First-principles data

crystal; system; theory; E_vac − E_CBM [eV]
LuOBr; 2D sheet, bilayer, parallel stacking, Br over Br; HSE06+D3; 2.85